Computed values

[r²SCAN] scheelite scandium vanadate, +2% biaxial strain in the (110) plane: lowest optical phonon at the zone centre (negative if imaginary) = 167.4 cm⁻¹, mean electronic relative permittivity = 5.505, long-wavelength refractive index (mean over directions) = 2.346